Calculated properties

According to PBEsol, BAlN2 (C2) has a formation energy of -1.17 eV/atom.

At the rVV10 level, YHfRu2 (P4/mmm) (-3.6% biaxial strain in the (001) plane) shows a density of states within about 0.2 eV of the Fermi level of 0.416 states/eV per atom and a mean Fermi velocity of 6.698 10⁵ m/s.

According to PBEsol, Sr2TiNbO6 (P4/mmm) (+0.8% uniaxial strain along [110]) has a density of states within about 0.2 eV of the Fermi level of 0.191 states/eV per atom, an energy relative to the unstrained cell of 0.534 meV/atom and a uniaxial stress, positive in tension of 1.929 GPa.

At the PBE level, KLaTi2O6 (Pmm2) shows a hole mass (harmonic mean over directions) of 1.368 m_e.

At the revPBE level, Pb2Zn2SeSTe2 (P3m1) shows a calculated band gap of 0.74 eV.

At the MACE-MPA-0 (machine-learned potential) level, Ba2ZrTiO6 (P4/mmm) (+1% uniaxial strain along [001], other dimensions held) shows an energy relative to the unstrained cell of 1.229 meV/atom and a uniaxial stress, positive in tension of 2.706 GPa.

At the PBEsol level, Li4NiPdAs4 (C2/m) (+0.5% biaxial strain in the (001) plane) shows a longest distance from Ni to its first shell of neighbours of 2.756 Å and a strain normal to the (001) plane of -0.209 %.

According to r²SCAN, Ge3Si2C (Cm) (+1.5% shear strain between [001] and [010]) (remark: doubtful: the cell's symmetry or starting geometry may have kept it from a lower structure) has a density of states within about 0.4 eV of the Fermi level of 0.088 states/eV per atom.

According to r²SCAN, Zr2TiPdSi4 (Pm) (-2.4% biaxial strain in the (010) plane) has a lattice constant a of 4.916 Å, a lattice constant b of 3.775 Å, a lattice constant c of 7.037 Å, a density of 5.711 g/cm³, a mean distance to the nearest neighbour of 2.490 Å and a shortest distance from Zr to its first shell of neighbours of 2.608 Å.

At the PBE level, CuIrNiAl (R3m) shows a volume of 12.8 Å³/atom.

According to LDA, PtMg2 (Fm-3m) has a calculated band gap of 0.00 eV.

At the PET-OMat-S (machine-learned potential) level, CuAuZn2Ge2 (R3m) (-3% uniaxial strain along [0001]) shows a volume of 17.7 Å³/atom.

According to PBE, Pb2HfTiO6 (I4mm) has a calculated band gap of 2.34 eV.

At the MACE-MPA-0 (machine-learned potential) level, Ba2SbTaO6 (P4/mmm) shows a volume of 15.6 Å³/atom.

At the PBEsol level, PrBi2O4Br (P4/mmm) shows a magnetic moment of 0.23 μB/atom.

According to PET-OMat-S (machine-learned potential), Pt3TeO6 (R3) has a lowest optical phonon at the zone centre (negative if imaginary) of -41.56 cm⁻¹.